First-principles data

r2SCAN gives La2Pt2GaGe5 (space group Amm2) a volumetric mass density of 9.034 g/cm³, an average nearest-neighbor distance of 2.639 angstrom, a cell length a of 6.375 angstrom, a unit-cell edge length b of 6.372 angstrom, a lattice constant c of 9.963 angstrom and a mean Ga–neighbor distance (4 nearest neighbors) of 2.617 angstrom.